Computed values

B2GP-PLYP-D3(BJ)//ωB97X-D3(BJ) run on gas-phase dissociation AsCl2(NEtMe) → AsCl2 + NEtMe (remark: not checked against measurements) finished: BDE(0 K) = 2.59 eV
B2GP-PLYP-D3(BJ)//ωB97X-D3(BJ) run on the gas-phase dissociation BH(NMe3) → BH + NMe3 (remark: not checked against measurements; a ground state's spin is unsure) finished: BDE(0 K) = 1.07 eV
B2GP-PLYP-D3(BJ)//ωB97X-D3(BJ) run on gas-phase CrO2F fragmenting into CrOF and atomic oxygen (remark: not checked against measurements; spin-contaminated) finished: BDE(0 K) = 3.65 eV
B2GP-PLYP-D3(BJ)//ωB97X-D3(BJ) run on gas-phase dissociation Sr(C5Me5) → Sr + C5Me5 (remark: not checked against measurements) finished: BDE(0 K) = 2.72 eV
B2GP-PLYP-D3(BJ)//ωB97X-D3(BJ) run on the gas-phase dissociation MoF5Cl → MoF5 + Cl (remark: not checked against measurements) finished: BDE(0 K) = 2.16 eV
CCSD(T)//ωB97X-D3(BJ) run on gas-phase InOI fragmenting into InO and atomic iodine (remark: not checked against measurements) finished: BDE(0 K) = 2.26 eV
PBE0-D3(BJ)//ωB97X-D3(BJ) run on gas-phase MoH2Cl3 fragmenting into MoHCl3 and atomic hydrogen (remark: not checked against measurements) finished: BDE(0 K) = 1.83 eV
ωB97M-V//ωB97X-D3(BJ) run on the gas-phase dissociation CH2FBr → CHFBr + H (remark: not checked against measurements) finished: BDE(0 K) = 4.22 eV
B2GP-PLYP-D3(BJ)//ωB97X-D3(BJ) run on gas-phase dissociation GeCl(OMe) → Ge(OMe) + Cl (remark: not checked against measurements) finished: BDE(0 K) = 4.28 eV
B2GP-PLYP-D3(BJ)//ωB97X-D3(BJ) run on gas-phase dissociation Ti(NMe2)(OH)2 → Ti(NMe2)(OH) + OH (remark: not checked against measurements) finished: BDE(0 K) = 5.31 eV
CCSD(T)//ωB97X-D3(BJ) run on gas-phase dissociation ZnEt(SMe) → ZnEt + SMe (remark: not checked against measurements) finished: BDE(0 K) = 3.42 eV
ωB97M-V//ωB97X-D3(BJ) run on Pt(O2CH) → Pt + O2CH (gas phase) (remark: not checked against measurements; a ground state's spin is unsure) finished: BDE(0 K) = 3.12 eV